Simulation summary

Calculations on CdSnGe2P3As (P1) with r²SCAN+rVV10 yield a R(589 nm) of 40.31 %, a RI at 589 nm of 3.909, an extinction coefficient at 589 nm of 1.449, a RI at 193 nm of 1.238 and an extinction coefficient at 193 nm of 2.475.
Calculations on orthorhombic WAs (Pnma) (on the lattice of WP) with vdW-DF-cx yield an electronic DOS in a window of about ±0.2 eV centered on the Fermi energy of 0.368 states/eV per atom.
With WC, we obtain for monoclinic AlSc2InN4 (P2/m) a calculated minimum direct energy gap of 1.464 eV.
With PBEsol, we obtain for Pd3Zn2In (P4/mmm) (-3.6% uniaxial strain along [100]) a volume of 14.8 A^3/atom.
With r2SCAN, we obtain for Ta5CoRu5Pt (Imm2) a cell length a of 4.276 Å, a unit cell dimension b of 12.79 Å, a unit-cell edge length c of 6.682 Å, a density ρ of 15.13 g cm⁻³, a mean nearest-neighbor separation of 2.622 Å and a minimum first-shell distance around Ru of 2.626 Å.
Calculations on rhombohedral NaNdO2 (R-3m) (at 6 GPa) with PBEsol yield a net spin moment of 0.75 μB per atom.
With r²SCAN+rVV10, we obtain for monoclinic HfTaTeSSe2 (Pm) (+2.4% biaxial strain in the (001) plane) a volume of 24.9 A^3/atom.
Calculations on monoclinic Ca2Cu3PdGe2P2 (C2) (+0.8% biaxial strain in the (001) plane) with r2SCAN yield a calculated energy gap of 0.00 eV.
With LDA, we obtain for NaCl-type scandium bismuthide an electronic DOS in a window of about ±0.4 eV centered on the Fermi energy of 0.228 states/eV per atom.
Calculations on CS2 (Cmce) (-2.4% biaxial strain in the (001) plane, other dimensions held) with CAM-B3LYP yield a calculated minimum direct energy gap of 6.974 eV and a median optical transition energy E_med of 8.479 eV.
Calculations on Sc2V2SiGe (I4mm) with PBEsol yield an E_form of -0.64 eV per atom.
Calculations on stannite Cu2ZnSiTe4 (+3% uniaxial strain along [110]) with HSE06 yield a calculated energy gap of 0.88 eV. When unstrained Cu2ZnSiTe4 (tetragonal, I-42m) is measured, the band gap is 1.47 eV.